Simulation summary

Mo(CO)5 adsorbed on Mo/Si-terminated tetragonal MoSi2(110)
functional: RPBE//rev-vdW-DF2
remark: the same calculation in rev-vdW-DF2 missed its lab check; a pose with a barely broken bond is lower; some starts fell apart, so it may be short-lived
formation energy referenced to solid Mo and gas-phase CH₄, H₂O and H₂: 9.16 eV

zinc-blende AlAs (F-43m), interstitial H, in the lowest form on its migration path
functional: DFT (PBEsol)
remark: not checked against measurements
defect relaxation volume in charge state -1 at EF = E_VBM: -1.0 Å³
V_rel (q = -1, EF = CBM): 2.8 Å³